DFT results

Task: estimate the PBEsol result for As(Ge) in BaMnGa2Ge (P2/m) (1 of 6 replaced).
Answer: D(E) averaged from about 0.4 eV below to about 0.4 eV above EF 0.403 states/eV per atom

Task: estimate the r²SCAN result for Ni3N (P6322).
Answer: D(E) averaged from about 0.4 eV below to about 0.4 eV above EF 0.655 states/eV per atom

Q: What does PBEsol give for N(B) in ZrFe3B2 (P6/mmm) (1 of 12 replaced)?
A: The D(E) averaged from about 0.4 eV below to about 0.4 eV above EF is 0.853 states/eV per atom, the spin polarisation near the Fermi level is -31.86 %, the net spin magnetisation per cell is 12.5 μB and the maximum site-projected spin moment is 0.838 μB.

Task: estimate the optB86b-vdW result for Ni6SiSb (P4/mmm).
Answer: D(E) averaged from about 0.4 eV below to about 0.4 eV above EF 0.634 states/eV per atom

Task: estimate the HSE06 result for Ga(Al) (site 2 of 3) in TaIr4Al5 (P4/mmm) (1 of 20 replaced).
Answer: D(E) averaged from about 0.4 eV below to about 0.4 eV above EF 0.174 states/eV per atom

Q: What does r²SCAN give for Al(Ge) in MnGaGe (P4/nmm) (1 of 8 replaced) (remark: doubtful: the cells may be in different spin or electronic states, so their differences needn't come from the stated change)?
A: The D(E) averaged from about 0.4 eV below to about 0.4 eV above EF is 0.427 states/eV per atom, the spin polarisation near the Fermi level is 13.26 %, the net spin magnetisation per cell is 19.02 μB and the maximum site-projected spin moment is 2.704 μB.

Q: What does r²SCAN give for Va(Ta)^{0} in HfZr2TaN4 (P3m1) (periodic cell with 32 atoms)?
A: The D(E) averaged from about 0.4 eV below to about 0.4 eV above EF is 0.299 states/eV per atom.

Task: estimate the HSE12 result for a neutral Se vacancy (site 7 of 9) in Ti2Sn3SSe9 (P1) (30-atom cell).
Answer: D(E) averaged from about 0.4 eV below to about 0.4 eV above EF 0.102 states/eV per atom